Calculated properties

| crystal | symmetry | theory | remark | highest Γ-point phonon frequency [1/cm] |
|---|---|---|---|---|
| ScTi6V | P-6m2 | PET-OMAD-S (machine-learned potential) | without LO-TO splitting | 286 |